Calculated properties

compound & case & functional & remark & result \\
\hline
F⁻ attack on SiF3-CH2Si(OH)3 (a cluster representing SiC or SiCO) with Si–C cleavage in water & extra explicit waters: 3, etchant: 1 M, mechanism: associative & PBE0-D3(BJ)/SMD//B3LYP-D4 & this method missed its lab check; the change with temperature is unreliable & log10 of the Eyring rate constant per bond (s⁻¹) at 80 °C and 1 M etchant -4.6 \\
the aqueous cleavage of the Si-O bond of Si(OH)3-OGe(OH)3 (a cluster model of SiGe's oxide) by F⁻ with NH4⁺ & 3 further explicit waters, etchant at 1 mol/L, its parts already together, associative path & PBE0-D3(BJ)/SMD//B3LYP-D4 & this method missed its lab check; the change with temperature is unreliable & log10 of the Eyring rate constant per bond (s⁻¹) at 80 °C and 1 M preassociated etchant 5.1 \\
the aqueous cleavage of the Si-Ge bond of SiH2(GeH3)-GeH3 (a cluster model of SiGe) by HF & no further explicit waters, etchant at 1 mol/L, direct path with no adduct & ωB97M-V/C-PCM//B3LYP-D4 & this method missed its lab check; the change with temperature is unreliable; ωB97M-V's barriers for Ge and SiGe are far above those from measured etch rates & log10 of the Eyring rate constant per bond (s⁻¹) at 80 °C and 1 M etchant -17.5 \\
the aqueous cleavage of the Si-O bond of Si(CH3)(OH)2-OSiH3 (a cluster model of a low-k organosilicate) by OH⁻ & 4 further explicit waters, etchant at 1 mol/L, associative path & r²SCAN-D4/SMD//B3LYP-D4 & this method missed its lab check; the change with temperature is unreliable & log10 of the Eyring rate constant per bond (s⁻¹) at 80 °C and 1 M etchant 3.0 \\
Si-Br bond cleavage in Si(SiH3)3-Br (cluster model of halogen-etched Si) by aqueous OH⁻ & 1 explicit waters beyond the reactants, c(etchant) = 1 mol/L, direct, no adduct & r²SCAN-D4/SMD//B3LYP-D4 & this method missed its lab check; the change with temperature is unreliable; rough, as its top isn't a saddle; with so few waters the barrier may be far off & log10 of the Eyring rate constant per bond (s⁻¹) at 80 °C and 1 M etchant 7.4 \\
aq. ClO⁻ oxidation of SiH2(OH)-SiH3 (Si-Si bond, Si cluster model) & one-step oxidation pathway at c_etchant = 1 M, model with 3 additional explicit H₂O & DLPNO-CCSD(T)/CBS//B3LYP-D4 plus ωB97M-V/SMD solvation & this method missed its lab check; the change with temperature is unreliable; only the oxidant's O transfer was searched, and its Cl transfer may be much faster & log10 of the Eyring rate constant per bond (s⁻¹) at 80 °C and 1 M etchant 5.2 \\
Si-O bond cleavage of cluster Si(CF3)(OH)2-OSiH3 (modelling a low-k film or a silane monolayer) by aqueous HF with H3O⁺ & with 3 extra water molecules treated explicitly, 1 mol L⁻¹ preassembled etchant, via an associative pathway & ωB97M-V/C-PCM//B3LYP-D4 & this method missed its lab check; the change with temperature is unreliable & log10 of the Eyring rate constant per bond (s⁻¹) at 80 °C and 1 M preassociated etchant 4.1 \\
aqueous reaction SiF3-N(SiH3)2 + OH⁻ (Si–N scission, SiN_x cluster model) & with 1 more explicit water and 1 M etchant, adduct-forming associative path & LC-ωPBE-D3(BJ)/SMD//B3LYP-D4 & this method missed its lab check; the change with temperature is unreliable; with so few waters the barrier may be far off; ωB97M-V's Si-N barriers are far below those from measured etch rates & log10 of the Eyring rate constant per bond (s⁻¹) at 80 °C and 1 M etchant -0.9 \\
oxidation of the Si-Ge bond of Si(GeH3)3-GeH3, a molecular model of SiGe, by CH₃C(O)OOH with HF in aqueous solution & 3 extra explicit H2O, preassociated etchant at 1 mol/L, concerted oxidation & LC-ωPBE-D3(BJ)/SMD//B3LYP-D4 & this method missed its lab check; the change with temperature is unreliable; ωB97M-V's barriers for Ge and SiGe are far above those from measured etch rates & log10 of the Eyring rate constant per bond (s⁻¹) at 80 °C and 1 M preassociated etchant -9.8 \\